Crystal & Symmetry & System & Functional & Remark & Result \\
\hline
2H-AlN & - & (H$_\text{i}$–C$_\text{N}$) defect complex, charge -1, spin 1/2, about Cs symmetry, nucleus: Al with 3 N at 1.90 to 1.91 Å and 1 C at 1.91 Å, 2.31 Å from the atom with the most spin, mean of 2 alike & r2SCAN on HSE06 geometries & this charge is never the stable one; the isotropic part lacks core polarization & isotropic ²⁷Al hyperfine coupling a 20.9 MHz; axial ²⁷Al hyperfine coupling b (A∥ = a + 2b) 2.57 MHz \\
HfZrO$_{4}$ & Pc & (H$_\text{i}$–V$_\text{Hf}$) defect complex, polar orthorhombic, layer-by-layer Hf/Zr ordering on (001), defect charge -3 & r²SCAN & such values missed their lab check, which had only other elements & initial-state Zr 3d binding-energy shift from the perfect crystal (one atom 3.3 Å from the defect's centre) -0.31 eV; initial-state Hf 4f binding-energy shift from the perfect crystal (one atom 3.3 Å from the defect's centre) -0.30 eV; initial-state Zr 3d binding-energy shift from the perfect crystal (one atom 3.4 Å from the defect's centre) -0.65 eV; initial-state Zr 3d binding-energy shift from the perfect crystal (one atom 3.5 Å from the defect's centre) -0.72 eV; initial-state Zr 3d binding-energy shift from the perfect crystal (one atom 3.7 Å from the defect's centre) -0.71 eV; initial-state Zr 3d binding-energy shift from the perfect crystal (one atom 3.8 Å from the defect's centre) -0.55 eV \\